Task: estimate the Stillinger-Weber (force field) result for Cd3STe2 (Imm2) (-2% biaxial strain in the (001) plane).
Answer: energy relative to the unstrained cell 5.443 meV/atom and mean in-plane stress, positive in tension -1.421 GPa